compound & symmetry & functional & remark & hole effective mass (harmonic mean over directions) [m_e] \\
\hline
tetragonal Pb2TiSnO6 & P4/mmm & vdW-DF-C09 & doubtful & 0.480 \\